Calculated properties

## TaOBrCl₂ (C2/m, #12)
r²SCAN+rVV10 shifted to the HSE06 gap results
zero-frequency electronic refractive index: 2.11
optical dielectric constant: 4.44
n(589 nm): 2.21
long-wavelength birefringence: 0.129
birefringence at a wavelength of 589 nm: 0.172
ν_d: 15

## Ho₂CrS₄ (Pca2₁, #29)
r²SCAN results
electron occupation of the 5d subshell per holmium atom: 1.8
electron occupation of the 3d subshell per chromium atom: 4.7
DOS-weighted average of E − E_VBM over occupied Cr 3d states: -2.05 eV
electron occupation of the 3p subshell per sulfur atom: 4.8
DOS-weighted average of E − E_VBM over occupied S 3p states: -3.79 eV